Simulation summary

compound & symmetry & theory & result \\
\hline
orthorhombic Mg$_8$In$_2$Ga intermetallic & Immm, orthorhombic & r2SCAN meta-GGA & electrons per atom (filled shells, In 5s) 1.6; band centre from the Fermi level (filled shells, In 5s) -6.01 eV; electrons per atom (filled shells, In 5p) 3.9; band centre from the Fermi level (filled shells, In 5p) -2.59 eV; electrons per atom (filled shells, Ga 4s) 1.6; band centre from the Fermi level (filled shells, Ga 4s) -6.63 eV \\
La2Ni4In3 & Cmce & r2SCAN meta-GGA & electrons per atom (filled shells, La 5d) 2.4; band centre from the Fermi level (filled shells, La 5d) -2.56 eV; electrons per atom (filled shells, La 4f) 0.2; band centre from the Fermi level (filled shells, La 4f) -1.69 eV; electrons per atom (filled shells, Ni 3d) 8.9; band centre from the Fermi level (filled shells, Ni 3d) -1.81 eV \\
Zn2In2O5 & R3m & r2SCAN meta-GGA & electrons per atom (filled shells, Zn 3d) 9.9; band centre from the valence band top (filled shells, Zn 3d) -4.13 eV; electrons per atom (filled shells, In 5s) 0.5; band centre from the valence band top (filled shells, In 5s) -4.83 eV; electrons per atom (filled shells, In 5p) 0.7; band centre from the valence band top (filled shells, In 5p) -3.22 eV \\
tetragonal Nb$_5$Se$_4$ (niobium selenide) & I4/m, tetragonal & r2SCAN meta-GGA & electrons per atom (filled shells, Nb 4d) 4.4; band centre from the Fermi level (filled shells, Nb 4d) -2.94 eV; electrons per atom (filled shells, Se 4p) 4.3; band centre from the Fermi level (filled shells, Se 4p) -5.32 eV \\